1. Nb2Mo4IrPt (space group Pm): hybrid DFT (HSE06) theoretical band gap 0.0 eV
2. TiMo2AlC2 (space group P6_3/mmc): PET-MAD-S 1.6 (machine-learned potential) compression modulus 185 GPa
3. Ta3TiRh2 (space group P4mm): r²SCAN+SOC V/N 16 Å³ per atom
4. SnSiO4 (space group I-4): N12 V/N 19 Å³ per atom